Computed values

When ordered Ta₀.₇₅Nb₀.₂₅CoGe in P-43m is calculated with r2SCAN meta-GGA, the maximum zone-centre vibrational frequency of the computational cell is 320.1 1/cm and the formation energy referenced to the F-43m phases of NbCoGe and TaCoGe is -0.251 meV per atom. We ran r2SCAN meta-GGA on AcCuF6 in C2/m (at 5 GPa) and found that its V/N is 12.2 Å3/atom. When Zn4SnSiO8 in I-4 is calculated with rigid-ion Morse (force field), the Hill shear modulus is 33.06 GPa, the E_VRH is 90.89 GPa, the maximum zone-centre vibrational frequency of the computational cell is 846.2 1/cm, the Hill-averaged Poisson ratio is 0.375, the polycrystalline P-wave velocity is 5.666 km s⁻¹ and the transverse wave speed cT in a polycrystalline solid is 2.536 km s⁻¹. When Sc₂GaN₃ in C2/m is calculated with evGW@r2SCAN, the calculated direct band gap is 2.427 eV.